* amorphous InGaO_x (In/Ga = 1/2), defect-free, quenched sample 3: HSE06 ΔSCF on r2SCAN geometries (remark: such values missed their lab check; a learned potential made the glass) change in the mean binding-energy difference O 1s less In 3d (relative to crystalline In2O3) 0.23 eV, change in the mean binding-energy difference O 1s less Ga 2p (relative to crystalline β-Ga2O3) -0.30 eV
* amorphous InGaZnO_x (In/Ga/Zn molar ratio 1/3/6), defect-free, quenched sample 6: LAK ΔSCF on r2SCAN geometries (remark: such values missed their lab check; a learned potential made the glass) change in the mean binding-energy difference O 1s less In 3d (relative to crystalline In2O3) 0.11 eV, change in the mean binding-energy difference O 1s less Ga 2p (relative to crystalline β-Ga2O3) -0.17 eV, change in the mean binding-energy difference O 1s less Zn 2p (relative to crystalline ZnO) -0.24 eV
* amorphous In-Ga-Zn oxide (In:Ga:Zn = 1:4:1), defect-free, quenched sample 5: LAK ΔSCF on r2SCAN geometries (remark: such values missed their lab check; a learned potential made the glass) change in the mean binding-energy difference O 1s less In 3d (relative to crystalline In2O3) 0.11 eV, change in the mean binding-energy difference O 1s less Ga 2p (relative to crystalline β-Ga2O3) -0.23 eV, change in the mean binding-energy difference O 1s less Zn 2p (relative to crystalline ZnO) -0.20 eV
* amorphous InGaO_x (In/Ga = 3/1), defect-free, quenched sample 6: r2SCAN ΔSCF (remark: such values missed their lab check; a learned potential made the glass) change in the mean binding-energy difference O 1s less In 3d (relative to crystalline In2O3) -0.05 eV, change in the mean binding-energy difference O 1s less Ga 2p (relative to crystalline β-Ga2O3) -0.51 eV
* amorphous InGaO_x (In/Ga = 2/1), defect-free, quenched sample 5: r2SCAN ΔSCF (remark: such values missed their lab check; a learned potential made the glass) change in the mean binding-energy difference O 1s less In 3d (relative to crystalline In2O3) -0.01 eV, change in the mean binding-energy difference O 1s less Ga 2p (relative to crystalline β-Ga2O3) -0.43 eV